Relaxed structures from a DFT study of an As vacancy near the interface of HfO2 on In-terminated InAs(001)

They can include metastable forms and reference structures, such as a clean host or a free molecule. Learned potentials proposed many of the starting structures, and made any amorphous part.

A periodic cell (As39H2Hf42In48O95, charge -3), relaxed in r2SCAN:
226
Lattice="12.2171 0 0 0 12.2171 0 -0.5656 0.4822 28.2393" pbc="T T T"
O 0.882 0.747 0.041
In 12.031 2.763 0.234
In 5.899 3.236 0.195
In 8.617 6.879 0.412
In 9.287 11.901 0.44
In 2.86 0.112 0.722
In 2.775 6.492 0.749
As 10.681 7.944 1.595
As 1.221 4.606 1.706
As 7.38 4.869 1.696
As 10.381 1.598 1.843
As 4.554 7.994 1.842
As 7.37 10.766 1.782
As 4.577 1.654 1.927
As 1.317 10.664 2.009
In 11.916 6.199 3.201
In 9.036 9.25 3.25
In 2.898 3.21 3.26
In 8.855 3.256 3.267
In 5.976 0.07 3.438
In 12.003 0.091 3.36
In 5.906 6.291 3.368
In 2.906 9.227 3.481
As 1.368 1.652 4.795
As 4.362 4.732 4.849
As 10.461 4.68 4.799
As 1.303 7.621 4.818
As 7.504 7.771 4.843
As 7.472 1.665 4.883
As 4.441 10.775 4.948
As 10.461 10.79 4.87
In 12.034 3.153 6.329
In 12.032 9.212 6.335
In 5.878 3.157 6.38
In 2.826 6.193 6.437
In 8.964 6.193 6.374
In 2.848 12.317 6.369
In 8.959 12.307 6.431
In 5.975 9.241 6.451
As 4.378 1.582 7.891
As 10.546 1.605 7.879
As 1.283 4.67 7.932
As 7.409 4.692 7.877
As 4.394 7.719 7.919
As 10.512 7.699 7.873
As 1.376 10.713 7.859
As 7.487 10.752 7.99
In 2.834 3.1 9.397
In 8.984 3.16 9.352
In -0.177 12.207 9.38
In 5.918 6.211 9.484
In 11.995 6.228 9.497
In 9.005 9.139 9.507
In 2.913 9.26 9.507
In 5.834 12.216 9.481
As 7.452 1.605 10.798
As 1.295 1.554 10.885
As 4.343 4.628 10.887
As 10.412 4.701 10.951
As 1.339 7.739 11.019
As 7.44 7.686 11.047
As 10.663 10.603 10.962
As 4.493 10.618 11.117
In 8.958 12.159 12.184
In 11.865 3.027 12.356
In 6.079 3.256 12.361
In 2.861 12.258 12.384
In 2.779 6.076 12.49
In 8.832 6.079 12.651
In -0.005 9.257 12.781
In 5.864 8.847 12.96
As 4.481 1.662 13.68
As 10.165 1.611 13.754
As 1.143 4.447 13.936
As 7.667 10.71 13.871
As 10.503 7.636 14.148
As 7.094 4.803 14.219
As 1.543 10.964 14.243
In 4.108 7.025 14.692
In 6.006 12.306 15.095
In 3.138 3.292 15.22
In 11.866 0.413 15.272
In 8.462 2.851 15.428
In 11.533 5.561 15.461
In 9.361 9.536 15.623
O 3.759 5.166 16.001
In 3.311 9.433 15.957
O 11.077 10.811 16.042
O 10.09 4.162 16.099
O 5.227 10.746 16.232
O 6.668 1.654 16.43
O 2.756 1.831 16.609
O -0.152 1.991 16.786
H 8.346 9.358 17.015
O 9.38 1.77 17.169
O 1.579 9.267 17.382
O 10.956 8.384 17.62
O 11.808 5.404 17.672
O 8.482 6.578 17.683
Hf -0.244 10.139 17.729
Hf 10.706 3.249 17.788
O 5.582 6.475 17.872
Hf 1.474 1.768 18.008
Hf 3.979 5.381 17.995
O 4.152 9.117 17.951
Hf 5.839 1.849 18.231
O 4.749 3.443 18.223
Hf 5.705 10.392 18.176
O 0.813 11.987 18.285
Hf 10.274 6.762 18.5
O 7.551 11.441 18.546
O 4.907 12.314 18.486
O 2.299 3.928 18.564
O 10.147 10.961 18.628
O 2.343 6.567 18.736
Hf 9.083 0.545 18.763
Hf 7.107 6.854 19.008
O 6.948 8.935 19.047
O 9.758 4.605 19.148
Hf 2.577 8.716 19.129
O 0.106 3.126 19.192
O 7.544 2.067 19.253
Hf 0.81 5.201 19.394
O 10.033 2.141 19.641
O 2.571 1.278 19.676
O 0.457 9.689 19.705
Hf 8.674 10.013 19.72
O 2.911 10.613 19.833
O 9.096 7.841 19.896
O 11.805 6.893 19.986
O 4.366 5.12 20.089
O 7.257 5.106 20.115
Hf 3.487 3.303 20.21
Hf 8.475 3.524 20.304
O 4.339 7.957 20.254
O 5.363 10.506 20.272
O 5.035 1.951 20.402
Hf 1.247 11.599 20.357
Hf 4.251 12.165 20.449
O 11.724 0.351 20.586
O 8.997 11.897 20.762
O 2.126 4.949 20.998
Hf 11.537 2.427 21.089
O 1.847 7.903 21.158
Hf -0.045 8.464 21.26
O 10.239 9.6 21.275
O -0.294 4.57 21.403
Hf 3.471 6.529 21.414
O 6.9 7.35 21.488
Hf 5.622 8.946 21.504
O 7.69 9.81 21.723
O 1.224 2.56 21.832
O 2.673 12.233 21.843
O 5.83 12.41 21.885
O 6.975 3.32 22.039
O 9.72 3.274 21.991
Hf 8.89 8.01 22.014
O 8.891 5.908 22.071
Hf 10.587 11.561 22.075
O 0.423 10.519 22.191
O 3.724 2.965 22.276
Hf 6.916 5.345 22.306
O 5.014 5.652 22.526
Hf 5.506 2.017 22.578
O 11.2 1.223 22.715
O 10.87 7.491 22.659
Hf 10.572 5.141 22.806
O 4.253 8.087 22.819
Hf 1.416 4.504 22.881
Hf 7.174 11.45 23.115
Hf 2.331 1.499 23.21
O 5.588 10.173 23.238
O 2.743 5.91 23.329
O 9.049 12.302 23.437
O 0.095 5.684 23.843
Hf 9.849 1.989 23.973
O 8.622 8.094 23.992
O 4.092 1.107 24.108
O 6.699 1.107 24.075
O 11.106 3.558 24.133
O 10.857 10.667 24.053
O 1.89 3.205 24.327
O 6.873 5.389 24.344
Hf 0.743 10.629 24.337
O 1.036 0.463 24.356
Hf 4.545 6.192 24.428
Hf 4.284 9.3 24.558
O 9.84 5.775 24.69
O 0.402 8.627 24.701
O 2.764 10.623 24.721
Hf 10.608 7.863 24.802
O 8.396 3.066 24.881
O 7.774 10.571 24.944
O 5.78 7.861 25.081
O 3.209 7.696 25.272
O 4.146 4.586 25.432
O 10.645 0.997 25.532
Hf 9.621 11.246 25.636
Hf 11.592 4.844 25.72
Hf 7.499 8.629 25.719
Hf 7.011 1.858 25.925
Hf 8.255 4.914 25.865
O 9.733 9.175 26.046
Hf 3.929 12.294 25.988
Hf 1.366 7.402 26.093
O 5.079 10.485 26.055
O 1.381 5.37 26.192
Hf 0.35 1.023 26.288
Hf 2.545 3.7 26.286
O 11.54 6.857 26.256
O 0.232 11.14 26.317
O 2.44 1.471 26.511
O 8.219 0.526 26.637
O 0.277 3.15 26.568
O 8.11 6.791 26.611
O 5.289 1.31 26.702
O 6.91 3.676 26.948
O 10.041 4.366 26.97
H 2.913 6.729 27.393
O 1.036 8.464 27.744
O 6.949 8.926 27.666
O 10.089 11.21 27.66
O 3.51 11.503 27.843
O 3.378 4.084 27.995
In -0.405 10.026 28.14
In 5.182 10.116 28.207

A periodic cell (As39H2Hf42In48O95, charge +3), relaxed in HSE06:
226
Lattice="12.2171 0 0 0 12.2171 0 -0.5656 0.4822 28.2393" pbc="T T T"
O 0.929 0.748 0.067
In 5.901 3.29 0.239
In 12.08 2.756 0.278
In 8.617 6.884 0.421
In 9.308 11.885 0.469
In 2.872 0.089 0.791
In 2.755 6.527 0.767
As 10.663 7.957 1.626
As 1.228 4.627 1.739
As 7.391 4.897 1.73
As 10.39 1.608 1.849
As 7.368 10.777 1.798
As 4.576 1.682 1.937
As 4.535 8.022 1.863
As 1.305 10.68 2.067
In 11.902 6.215 3.199
In 2.907 3.229 3.259
In 8.876 3.282 3.256
In 9.033 9.28 3.25
In 5.991 0.113 3.424
In 12.001 0.135 3.373
In 5.906 6.337 3.355
In 2.915 9.257 3.503
As 1.364 1.698 4.814
As 10.457 4.712 4.821
As 4.363 4.779 4.835
As 1.282 7.663 4.82
As 7.501 7.811 4.849
As 7.478 1.713 4.884
As 10.453 10.833 4.872
As 4.443 10.839 4.954
In 2.844 0.153 6.347
In 5.898 3.242 6.321
In 12.035 3.199 6.316
In 8.96 6.241 6.346
In 12.036 9.28 6.293
In 8.983 0.164 6.394
In 2.805 6.218 6.375
In 6 9.319 6.399
As 4.358 1.71 7.848
As 4.392 7.771 7.841
As 10.551 1.665 7.893
As 1.282 4.731 7.936
As 7.417 4.749 7.891
As 10.518 7.761 7.853
As 1.353 10.783 7.862
As 7.504 10.831 7.968
In 5.887 0.186 9.319
In 9.01 3.235 9.322
In 2.819 3.172 9.375
In 5.883 6.29 9.368
In 11.989 6.293 9.435
In 2.896 9.261 9.364
In 9.069 9.258 9.424
In -0.182 12.279 9.37
As 7.479 1.688 10.787
As 1.279 1.643 10.895
As 4.352 4.753 10.908
As 4.361 10.859 10.888
As 10.432 4.783 10.959
As 1.325 7.85 11.025
As 7.446 7.754 10.958
As 10.671 10.678 10.994
In 6.303 9.738 12.187
In 8.956 12.237 12.177
In 5.976 3.228 12.273
In 2.431 5.876 12.257
In 11.903 3.13 12.364
In 2.84 12.392 12.392
In 9.004 6.35 12.549
In -0.03 9.32 12.792
As 10.243 1.631 13.731
As 4.505 1.681 13.699
As 7.472 4.609 14
As 7.773 10.782 14.003
As 1.211 4.468 14.092
As 10.605 7.632 14.199
As 1.515 11.068 14.231
In 6.042 12.385 15.113
In 3.16 3.166 15.308
In 11.797 0.428 15.38
In 8.583 2.639 15.511
In 11.491 5.511 15.538
In 6.04 5.529 15.867
In 9.532 9.275 15.921
O 4.032 4.95 16.028
O 10.043 4.118 16.14
O 11.09 10.783 16.065
In 3.082 10.238 16.236
O 5.11 10.904 16.226
O 6.711 1.747 16.425
O 2.726 1.69 16.622
O -0.128 2.025 16.781
H 8.072 9.371 16.819
O 9.47 1.663 17.195
O 1.526 9.328 17.359
O 10.829 8.373 17.557
O 11.764 5.374 17.683
O 5.641 6.34 17.691
O 8.391 6.538 17.68
O 4.081 9.152 17.779
Hf -0.296 10.175 17.816
Hf 10.709 3.229 17.858
Hf 1.452 1.712 18.052
Hf 3.806 5.358 18.083
Hf 5.691 10.399 18.215
Hf 5.84 1.852 18.291
O 4.722 3.419 18.255
O 0.779 11.969 18.294
O 2.283 3.97 18.522
Hf 10.209 6.701 18.526
O 7.526 11.418 18.535
O 4.905 12.319 18.493
O 10.09 10.891 18.627
O 2.255 6.592 18.671
Hf 9.072 0.513 18.836
O 6.895 8.918 19.028
Hf 7.087 6.841 19.102
Hf 2.558 8.709 19.128
O 0.119 3.105 19.207
O 9.744 4.613 19.154
O 7.571 2.054 19.251
Hf 0.751 5.18 19.468
O 10.032 2.149 19.649
O 2.631 1.378 19.679
O 0.452 9.62 19.711
O 2.871 10.65 19.744
Hf 8.614 9.984 19.778
O 8.997 7.782 19.868
O 4.347 5.186 20.008
O 11.735 6.882 19.965
O 7.23 5.078 20.096
Hf 3.503 3.258 20.224
O 4.309 7.964 20.171
O 5.312 10.495 20.241
Hf 8.461 3.518 20.348
O 5.079 1.937 20.39
Hf 1.198 11.487 20.492
Hf 4.221 12.181 20.466
O 11.73 12.536 20.588
O 8.998 11.861 20.75
O 2.146 4.92 20.977
Hf 11.532 2.389 21.132
O 1.821 7.871 21.105
Hf -0.082 8.422 21.306
O 10.204 9.536 21.25
O -0.294 4.564 21.385
Hf 3.458 6.542 21.432
O 6.858 7.319 21.447
Hf 5.603 8.943 21.509
O 7.654 9.778 21.713
O 2.629 12.2 21.826
O 1.197 2.537 21.868
O 5.778 12.383 21.914
O 6.973 3.303 22.042
O 9.726 3.262 21.988
Hf 8.859 7.964 22.044
O 8.863 5.87 22.052
Hf 10.547 11.523 22.128
O 3.723 2.91 22.245
O 0.38 10.445 22.187
Hf 6.896 5.312 22.369
O 4.988 5.619 22.507
Hf 5.502 1.98 22.628
O 11.145 1.175 22.712
O 10.84 7.454 22.662
Hf 10.549 5.107 22.824
O 4.224 8.075 22.767
Hf 1.409 4.485 22.884
O 5.557 10.128 23.23
Hf 7.118 11.439 23.221
Hf 2.308 1.479 23.259
O 2.722 5.907 23.299
O 9.008 12.268 23.423
O 0.074 5.64 23.832
Hf 9.833 1.951 24.027
O 8.586 8.07 23.985
O 4.082 1.086 24.095
O 6.681 1.076 24.113
O 11.081 3.522 24.132
O 10.829 10.645 24.069
O 1.886 3.193 24.321
O 0.993 0.434 24.355
O 6.84 5.358 24.362
Hf 4.517 6.161 24.434
Hf 0.712 10.604 24.429
Hf 4.251 9.27 24.573
O 9.821 5.748 24.684
O 0.36 8.595 24.712
O 2.734 10.6 24.721
Hf 10.576 7.834 24.83
O 8.37 3.03 24.902
O 7.735 10.545 24.985
O 5.746 7.833 25.061
O 3.177 7.663 25.255
O 4.123 4.559 25.415
O 10.635 0.947 25.55
Hf 11.575 4.818 25.727
Hf 7.462 8.585 25.747
Hf 9.596 11.209 25.692
Hf 8.259 4.876 25.913
Hf 7.002 1.833 25.987
Hf 3.904 12.265 26.019
Hf 1.339 7.378 26.114
O 9.677 9.137 26.052
O 5.027 10.437 26.07
O 1.362 5.349 26.191
Hf 0.352 1.018 26.321
Hf 2.541 3.688 26.302
O 11.523 6.824 26.259
O 0.235 11.121 26.354
O 2.423 1.465 26.457
O 0.255 3.132 26.588
O 8.088 6.764 26.628
O 8.223 0.493 26.672
O 5.28 1.259 26.699
O 6.908 3.645 26.994
O 10.021 4.352 26.966
H 2.887 6.721 27.413
O 6.91 8.896 27.68
O 10.094 11.169 27.693
O 1 8.449 27.762
O 3.504 11.512 27.874
O 3.395 4.073 27.989
In -0.391 10.021 28.209
In 5.176 10.114 28.226

A periodic cell (As39H2Hf42In48O95, charge +2, net moment 1 μB), relaxed in HSE06:
226
Lattice="12.2171 0 0 0 12.2171 0 -0.5656 0.4822 28.2393" pbc="T T T"
O 0.916 0.746 0.06
In 5.902 3.283 0.229
In 12.061 2.759 0.264
In 8.614 6.882 0.416
In 9.303 11.882 0.463
In 2.868 0.095 0.771
In 2.75 6.523 0.766
As 10.662 7.953 1.622
As 1.221 4.621 1.734
As 7.388 4.891 1.726
As 10.386 1.603 1.849
As 7.365 10.772 1.796
As 4.574 1.678 1.932
As 4.534 8.017 1.861
As 1.308 10.681 2.056
In 11.897 6.209 3.199
In 2.902 3.222 3.256
In 8.87 3.273 3.26
In 9.028 9.271 3.25
In 5.983 0.105 3.424
In 12 0.127 3.371
In 5.9 6.327 3.356
In 2.91 9.253 3.5
As 1.362 1.689 4.812
As 10.453 4.705 4.821
As 4.359 4.767 4.837
As 1.279 7.655 4.819
As 7.497 7.8 4.849
As 7.472 1.701 4.886
As 10.451 10.824 4.87
As 4.439 10.829 4.955
In 5.892 3.229 6.332
In 12.031 3.189 6.319
In 12.03 9.267 6.3
In 2.84 0.144 6.352
In 8.977 0.147 6.401
In 2.8 6.208 6.381
In 8.953 6.231 6.354
In 5.994 9.306 6.404
As 4.386 7.76 7.845
As 4.356 1.691 7.857
As 10.546 1.652 7.89
As 1.278 4.718 7.94
As 7.41 4.738 7.895
As 10.512 7.75 7.861
As 1.35 10.77 7.863
As 7.502 10.81 7.974
In 5.883 0.162 9.337
In 9.006 3.22 9.329
In 2.817 3.16 9.387
In 5.875 6.282 9.384
In 11.982 6.278 9.449
In 9.059 9.235 9.448
In 2.892 9.251 9.377
In -0.188 12.265 9.374
As 7.473 1.673 10.787
As 1.276 1.624 10.898
As 4.359 4.726 10.912
As 4.368 10.829 10.908
As 10.42 4.771 10.959
As 7.457 7.712 10.976
As 1.324 7.833 11.027
As 10.663 10.672 11
In 6.294 9.672 12.225
In 8.953 12.238 12.191
In 6.03 3.25 12.304
In 2.451 5.869 12.269
In 11.887 3.114 12.358
In 2.846 12.379 12.4
In 8.919 6.218 12.612
In -0.046 9.294 12.794
As 4.51 1.685 13.684
As 10.209 1.656 13.749
As 7.771 10.772 14.002
As 1.202 4.448 14.072
As 7.336 4.657 14.107
As 10.57 7.608 14.17
As 1.507 11.049 14.225
In 6.033 12.374 15.103
In 3.184 3.186 15.3
In 11.782 0.426 15.364
In 8.525 2.717 15.522
In 11.508 5.529 15.53
In 5.637 6.203 15.529
In 9.541 9.252 15.915
O 3.915 4.999 16.036
O 10.071 4.129 16.125
O 11.095 10.777 16.058
In 3.093 10.188 16.21
O 5.108 10.891 16.223
O 6.693 1.701 16.436
O 2.716 1.711 16.611
O -0.144 1.999 16.792
H 8.095 9.399 16.827
O 9.432 1.703 17.191
O 1.532 9.317 17.36
O 10.846 8.38 17.559
O 11.779 5.388 17.681
O 5.607 6.377 17.692
O 8.427 6.577 17.668
Hf 10.705 3.236 17.842
O 4.085 9.144 17.785
Hf -0.286 10.183 17.809
Hf 1.455 1.729 18.046
Hf 3.865 5.33 18.074
Hf 5.696 10.391 18.207
Hf 5.835 1.843 18.282
O 4.696 3.393 18.263
O 0.788 11.966 18.292
O 2.277 3.943 18.547
Hf 10.223 6.714 18.533
O 7.526 11.418 18.534
O 4.905 12.309 18.495
O 10.095 10.906 18.619
O 2.288 6.569 18.693
Hf 9.065 0.522 18.823
Hf 7.08 6.832 19.032
O 6.909 8.913 19.01
O 9.746 4.618 19.145
Hf 2.565 8.695 19.128
O 0.107 3.109 19.201
O 7.558 2.055 19.258
Hf 0.77 5.182 19.451
O 10.027 2.151 19.645
O 2.608 1.332 19.681
O 0.455 9.631 19.71
Hf 8.624 9.986 19.766
O 2.882 10.63 19.759
O 9.017 7.8 19.875
O 4.354 5.144 20.042
O 11.754 6.888 19.97
O 7.237 5.092 20.083
Hf 3.483 3.251 20.233
O 4.313 7.957 20.182
O 5.326 10.485 20.238
Hf 8.46 3.524 20.335
O 5.06 1.926 20.401
Hf 1.214 11.511 20.465
Hf 4.229 12.165 20.465
O 11.731 12.541 20.583
O 9.001 11.869 20.744
O 2.138 4.923 20.987
Hf 11.532 2.395 21.12
O 1.829 7.876 21.111
Hf -0.072 8.432 21.3
O 10.212 9.551 21.254
O -0.295 4.56 21.389
Hf 3.461 6.53 21.425
O 6.864 7.324 21.462
Hf 5.605 8.934 21.51
O 7.659 9.784 21.708
O 2.641 12.196 21.834
O 1.209 2.538 21.852
O 5.789 12.377 21.91
O 6.969 3.309 22.028
O 9.722 3.263 21.985
O 8.868 5.873 22.049
Hf 8.862 7.969 22.032
Hf 10.557 11.529 22.112
O 0.39 10.462 22.185
O 3.724 2.915 22.262
Hf 6.896 5.322 22.349
O 4.99 5.627 22.517
Hf 5.505 1.982 22.613
O 11.157 1.184 22.709
O 10.844 7.46 22.659
Hf 10.551 5.11 22.818
O 4.224 8.074 22.775
Hf 1.407 4.486 22.885
Hf 2.315 1.479 23.249
O 5.566 10.127 23.233
Hf 7.129 11.436 23.201
O 2.722 5.905 23.303
O 9.017 12.27 23.417
O 0.074 5.646 23.833
Hf 9.834 1.955 24.012
O 8.592 8.072 23.984
O 4.085 1.081 24.098
O 6.687 1.08 24.101
O 11.083 3.527 24.13
O 10.834 10.648 24.063
O 1.882 3.189 24.323
O 1.004 0.438 24.356
O 6.855 5.357 24.351
Hf 4.514 6.166 24.434
Hf 0.716 10.609 24.411
Hf 4.255 9.271 24.569
O 9.823 5.75 24.684
O 0.366 8.6 24.709
O 2.738 10.601 24.723
Hf 10.58 7.837 24.82
O 8.376 3.03 24.901
O 7.743 10.548 24.979
O 5.749 7.834 25.064
O 3.179 7.666 25.259
O 4.124 4.562 25.418
O 10.635 0.952 25.542
Hf 11.576 4.821 25.723
Hf 7.468 8.588 25.737
Hf 9.602 11.211 25.681
Hf 8.255 4.88 25.898
Hf 7.003 1.832 25.974
O 9.685 9.14 26.048
Hf 3.905 12.265 26.012
Hf 1.34 7.382 26.111
O 5.032 10.441 26.068
O 1.364 5.352 26.189
Hf 0.35 1.019 26.313
Hf 2.54 3.689 26.298
O 11.524 6.829 26.255
O 0.231 11.124 26.346
O 2.425 1.464 26.471
O 0.257 3.135 26.585
O 8.087 6.764 26.625
O 8.223 0.495 26.668
O 5.282 1.258 26.698
O 6.905 3.645 26.984
O 10.025 4.353 26.967
H 2.885 6.721 27.414
O 6.914 8.898 27.675
O 10.092 11.171 27.688
O 0.999 8.45 27.761
O 3.502 11.506 27.869
O 3.394 4.07 27.989
In -0.391 10.026 28.197
In 5.176 10.113 28.22

A periodic cell (As39H2Hf42In48O95, charge +1), relaxed in HSE06:
226
Lattice="12.2171 0 0 0 12.2171 0 -0.5656 0.4822 28.2393" pbc="T T T"
O 0.931 0.744 0.055
In 5.902 3.288 0.232
In 12.104 2.746 0.284
In 8.619 6.892 0.402
In 9.31 11.892 0.45
In 2.877 0.094 0.775
In 2.762 6.535 0.764
As 10.667 7.956 1.621
As 1.243 4.629 1.744
As 7.401 4.898 1.724
As 7.377 10.778 1.792
As 10.4 1.606 1.851
As 4.582 1.679 1.938
As 4.549 8.024 1.869
As 1.315 10.683 2.06
In 11.917 6.222 3.21
In 2.921 3.229 3.278
In 8.891 3.288 3.271
In 9.041 9.28 3.259
In 6.001 0.111 3.432
In 12.016 0.133 3.388
In 5.928 6.338 3.372
In 2.925 9.265 3.514
As 1.383 1.694 4.833
As 10.479 4.716 4.835
As 4.379 4.78 4.848
As 1.3 7.664 4.834
As 7.491 1.71 4.891
As 7.53 7.806 4.874
As 10.471 10.824 4.883
As 4.46 10.838 4.971
In 5.916 3.242 6.349
In 12.064 3.208 6.349
In 12.051 9.273 6.331
In 2.875 0.161 6.39
In 9 0.158 6.412
In 2.828 6.224 6.409
In 9.01 6.254 6.399
In 6.009 9.307 6.43
As 4.373 1.733 7.891
As 10.571 1.663 7.9
As 7.438 4.754 7.899
As 10.596 7.739 7.929
As 4.41 7.765 7.88
As 1.382 10.773 7.884
As 1.31 4.737 7.973
As 7.529 10.817 7.982
In 5.921 0.193 9.34
In 9.032 3.237 9.341
In 5.883 6.253 9.425
In 2.887 9.231 9.432
In -0.155 12.28 9.389
In 2.857 3.222 9.464
In 9.097 9.242 9.46
In -0.113 6.3 9.576
As 7.512 1.681 10.803
As 1.293 1.649 10.911
As 4.392 10.851 10.884
As 4.364 4.781 10.996
As 10.419 4.807 10.969
As 7.483 7.719 10.973
As 10.704 10.675 11.008
As 1.513 7.763 11.182
In 6.317 9.694 12.188
In 9.004 12.254 12.206
In 6.08 3.297 12.298
In 11.934 3.196 12.357
In 2.875 12.387 12.39
In 8.902 6.222 12.655
In 3.031 6.247 12.824
In 0.013 9.268 12.765
As 4.535 1.698 13.656
As 10.222 1.72 13.739
As 1.249 4.546 14.009
As 7.783 10.78 13.987
As 7.272 4.723 14.171
As 10.608 7.602 14.166
As 1.502 11.068 14.209
In 5.143 6.123 15.124
In 6.028 12.371 15.08
In 3.016 3.059 15.233
In 11.763 0.437 15.341
In 8.503 2.751 15.511
In 11.555 5.5 15.521
In 9.544 9.246 15.872
O 10.082 4.128 16.114
O 3.777 4.819 16.059
O 11.089 10.79 16.053
In 3.073 10.202 16.189
O 5.104 10.881 16.2
O 6.685 1.687 16.429
O 2.684 1.611 16.609
O -0.157 1.987 16.799
H 8.128 9.422 16.826
O 9.41 1.71 17.186
O 1.514 9.323 17.35
O 5.531 6.385 17.49
O 8.439 6.577 17.584
O 10.839 8.386 17.563
O 11.777 5.385 17.682
Hf 10.693 3.231 17.829
O 4.06 9.154 17.769
Hf -0.307 10.181 17.801
Hf 3.863 5.311 18.03
Hf 1.438 1.708 18.055
Hf 5.679 10.384 18.181
Hf 5.828 1.828 18.265
O 4.692 3.377 18.285
O 0.772 11.958 18.315
O 2.263 3.914 18.543
Hf 10.207 6.716 18.522
O 7.508 11.416 18.531
O 4.885 12.299 18.483
O 10.079 10.915 18.617
O 2.28 6.555 18.671
Hf 9.045 0.529 18.821
Hf 7.012 6.804 18.834
O 6.89 8.882 18.945
O 9.731 4.627 19.121
Hf 2.545 8.686 19.107
O 7.541 2.069 19.25
O 0.085 3.103 19.203
Hf 0.764 5.17 19.431
O 10.001 2.158 19.642
O 2.6 1.322 19.686
O 0.44 9.624 19.703
Hf 8.605 9.973 19.736
O 8.987 7.798 19.844
O 2.868 10.612 19.765
O 7.214 5.138 19.999
O 4.346 5.154 20.009
O 11.739 6.88 19.96
Hf 3.488 3.25 20.206
O 4.3 7.95 20.166
O 5.324 10.471 20.216
Hf 8.436 3.561 20.31
O 5.052 1.905 20.397
Hf 1.2 11.502 20.461
Hf 4.218 12.148 20.454
O 11.713 12.535 20.585
O 8.982 11.865 20.742
O 2.135 4.904 20.974
Hf 11.506 2.394 21.113
O 1.811 7.861 21.093
O 10.194 9.54 21.238
Hf -0.09 8.418 21.283
O -0.306 4.558 21.385
Hf 3.444 6.52 21.401
O 6.841 7.333 21.542
Hf 5.586 8.921 21.501
O 7.642 9.783 21.676
O 2.63 12.185 21.832
O 1.178 2.528 21.861
O 5.776 12.363 21.9
O 6.944 3.329 21.983
O 9.701 3.266 21.972
O 8.855 5.85 22.002
Hf 8.838 7.954 22.001
Hf 10.539 11.52 22.098
O 3.711 2.903 22.245
O 0.373 10.454 22.179
Hf 6.872 5.341 22.336
O 4.957 5.603 22.5
Hf 5.497 1.981 22.583
O 10.826 7.446 22.643
O 11.126 1.178 22.701
Hf 10.532 5.103 22.806
O 4.201 8.065 22.766
Hf 1.39 4.479 22.872
Hf 2.308 1.476 23.236
O 5.553 10.118 23.222
Hf 7.118 11.426 23.175
O 2.696 5.908 23.288
O 9.006 12.251 23.427
O 0.057 5.635 23.829
Hf 9.818 1.948 24.007
O 8.584 8.073 23.963
O 4.079 1.076 24.086
O 6.685 1.083 24.074
O 11.062 3.52 24.126
O 10.824 10.637 24.059
O 0.99 0.437 24.346
O 1.874 3.189 24.315
O 6.837 5.364 24.329
Hf 4.488 6.168 24.411
Hf 0.704 10.606 24.397
Hf 4.239 9.267 24.558
O 9.803 5.751 24.666
O 0.355 8.598 24.701
O 2.727 10.601 24.708
Hf 10.564 7.837 24.799
O 8.356 3.033 24.883
O 7.72 10.543 24.965
O 5.729 7.829 25.054
O 3.156 7.667 25.249
O 4.104 4.569 25.404
O 10.627 0.947 25.535
Hf 11.554 4.818 25.717
Hf 7.454 8.581 25.716
Hf 9.58 11.205 25.661
Hf 8.243 4.877 25.887
Hf 6.988 1.829 25.954
O 9.665 9.137 26.033
Hf 3.892 12.26 25.996
Hf 1.321 7.379 26.107
O 5.015 10.433 26.059
O 1.344 5.349 26.194
O 11.505 6.829 26.24
Hf 0.343 1.013 26.301
Hf 2.528 3.69 26.287
O 0.239 11.123 26.341
O 2.417 1.464 26.454
O 0.239 3.132 26.581
O 8.07 6.762 26.613
O 8.212 0.499 26.654
O 5.274 1.244 26.679
O 9.997 4.36 26.947
O 6.887 3.641 26.969
H 2.883 6.724 27.407
O 6.912 8.902 27.659
O 10.089 11.174 27.669
O 0.991 8.448 27.758
O 3.503 11.508 27.864
O 3.396 4.061 27.975
In -0.394 10.033 28.196
In 5.18 10.119 28.214
